Computed values

We ran r²SCAN on Cd3HgS3Se (P3m1) and found that its electron effective mass is 0.10 m₀.
When CdI2-type SiS2 (P-3m1) (under uniaxial strain of +2.25% in the [11-20] direction) is calculated with r2SCAN+D3(BJ), the strain averaged over the two transverse directions is -0.393 %.
When RuIn3 (P42/mnm) is calculated with HSE, the calculated band-gap energy is 0.6 eV.
When ScAgCr2O8 (scandium silver chromium oxide) (I-4m2) is calculated with PET-OMat-S (machine-learned potential), the Voigt–Reuss–Hill shear modulus is 27.13 GPa, the E_Hill is 74.43 GPa, the elastic stiffness c11 is 149.3 GPa, the elastic stiffness c12 is 41.62 GPa, the elastic stiffness c13 is 80.59 GPa and the elastic stiffness c33 is 192.6 GPa.